First-principles data

Task: estimate the DD-r2SCANH result for Te_Cd^0 (site 4 of 4) in Cd4Zn4S7Te in Pm, #6 (32 atoms per supercell).
Answer: calculated maximum bandgap in the neighbourhood of the Fermi energy 1.957 eV and calculated E_gap (HOMO-LUMO) 1.957 eV